Simulation summary

a-InGaZnO4 (cooling rate 270 K/ps), O atom (bonded to 2 Ga and 2 Zn; 2.61 Å from the defect) at interstitial H (charge +1; as a hydroxyl; nearest metals Ga at 2.3 Å, In at 2.5 Å, Ga at 2.5 Å, Zn at 2.6 Å and Ga at 2.7 Å); DFT (r2SCAN) (remark: such values missed their lab check; a learned potential made the glass); ¹⁷O quadrupole coupling constant (C_Q): -2.35 MHz; quadrupole asymmetry parameter η: 0.14